DFT results

Task: estimate the r2SCAN+SOC result for CaYLi2Pb2 in P-3m1 (lattice fixed to that of CaYLi2Sn2).
Answer: N(E) within ~0.2 eV of E_F 0.411 states/eV per atom

Task: estimate the MACE-MPA-0 (machine-learned potential) result for Sr3SnS in Pm-3m.
Answer: ΔE_f -1.05 eV/atom

Task: estimate the PBEsol result for NbMo2C2 in R-3m.
Answer: C33 491.4 GPa, C44 96.21 GPa, Poisson's ratio (Hill) 0.304, longitudinal wave speed c_L in a polycrystal 7.381 km/s, transverse acoustic velocity v_T in polycrystalline form 3.915 km/s and elastic-constant Debye temperature T_D 572.8 K

Q: What does r2SCAN give for Sr2ScTaO6 in P4/mmm (uniaxial strain ε = +1.5% along [001])?
A: The calculated band gap is 1.75 eV.

Q: What does rigid-ion Morse (force field) give for BaSrZr2O6 in R3m (remark: doubtful)?
A: The volume per atom is 14.6 Å³ per atom.

Q: What does PET-OMat-S (machine-learned potential) give for ZrNbAg12Sb2 in I4/mmm?
A: The volume per atom is 19.4 Å³ per atom.

Q: What does r2SCAN+rVV10 give for PbC2O4 in C2/c (+1.6% biaxial strain in the (010) plane, other dimensions held)?
A: The mean distance to the closest neighbouring atom is 1.427 angstrom, the shortest O–X distance (X in the first shell) is 1.255 angstrom and the maximum distance from O to its first-shell neighbors is 1.270 angstrom.

Task: estimate the MACE-MPA-0 (machine-learned potential) result for TiFeCoAl in F-43m.
Answer: volume per atom 12.3 Å³ per atom